At the r2SCAN+rVV10 level, tialite (aluminum titanate) shows an atomic volume of 10.1 Å^3/atom. According to r2SCAN+rVV10, HgSn2 [I4/mmm, #139] has an atomic volume of 26.4 Å^3/atom. According to G₀W₀@r2SCAN, TiTaH7As4O18 [P1] (start: r²SCAN) has a lowest direct Eg^QP (G0W0 from r2SCAN) of 6.36 eV and an energy of the minimum direct gap above Eg in r²SCAN-based G₀W₀ of 0.03 eV. According to r²SCAN, thallium bismuth sulfide [P63/mmc, #194] has a calculated band gap Eg of 0.82 eV. In experiments on TlBiS2 (R-3m), the band gap is 0.4 eV. At the r2SCAN with independent particles and G0W0's gap, at long wavelengths level, Ba2HfSbO6 [R3m, #160] (gap: G0W0, wavelength: 589, thickness: 500) shows a zero-frequency IPA refractive index n(0) of 2.07 and a long-wavelength birefringence in the independent-particle approximation of 0.017. According to HSE, KSCN [Pbcm] has a calculated smallest valence-to-conduction band separation at the same k-point of 5.35 eV. At the GGA-PBEsol level, Y2B3C5 [Amm2, #38] shows a formation energy from the elements of -0.32 eV/atom. According to r2SCAN+rVV10, Ba3ZrTi2O9 [Cm] has a net magnetic moment μ of 0.00 μB/atom. According to r²SCAN, LiBe2F5 [C2] has a formation energy from the elements of -3.37 eV/atom. According to r²SCAN, Se2S [P3m1, #156] has an electron effective mass m* of 0.14 mₑ. According to r²SCAN, Na2PtH2 [I4/mmm, #139] has a mass density of 5.69 g cm⁻³, an energy above the convex hull of competing phases of 2 meV/atom, a cohesive energy per atom of 2.88 eV/atom and a Fermi-level density of states of 0.05 per eV per atom. At the r²SCAN level, LaThN2Cl [P3m1, #156] (temperature: 300) shows a max. principal κL (300 K, BTE, r2SCAN) of 9.96 W/mK, a lowest directional κL at 300 K (r2SCAN, phonon BTE) of 1.78 W/mK, a κph anisotropy ratio (max/min, 300 K, r2SCAN-BTE) of 5.61, a directionally averaged lattice thermal conductivity κl at 300 K for a monoisotopic composition (Peierls–Boltzmann equation, r2SCAN) of 7.26 W/mK, an average frequency-normalised phonon linewidth at 300 K (Boltzmann transport, r2SCAN) of 1.4 % and a coherence fraction κC/(κP + κC) at 300 K from r2SCAN BTE calculations of 1 %. At the r²SCAN level, NaLaGe4 [P-3m1, #164] shows a formation energy from the elements of -0.44 eV/atom. According to PBEsol, harmonic, holmium nitride [Fm-3m, #225] has a lowest Γ-point optical phonon frequency (PBEsol, negative if imaginary) of 164 cm-1, a PBEsol wavenumber of the highest mode at q = 0 with no LO-TO correction of 164 cm-1, a min ωph(q) over cell-doubling q (PBEsol, < 0 if imaginary) of 105 cm-1, a PBEsol frequency of the most unstable phonon mode (negative, or 0 if no mode is unstable) of 0 cm-1, a maximum lattice vibrational frequency at the PBEsol level of 587 cm-1 and a PBEsol mean phonon frequency ⟨ω⟩ of 274 cm-1. At the r²SCAN level, TiPd3Cd2H [P4/mmm, #123] shows a net magnetic moment μ of 0.16 μB/atom. According to r²SCAN, MgHgPb [P4mm, #99] has a solar absorptance of a flat surface of 18 %, a quasi-static Q_LSPR (−ε1/ε2) at 532 nm of 1.79, a R at 532 nm of 83 %, a visible light transmittance of a film 10 nm thick of 15 %, a reflectance difference between polarizations at 532 nm of 3 points and a median-to-maximum ratio of the plasma frequencies along the three principal axes of 1.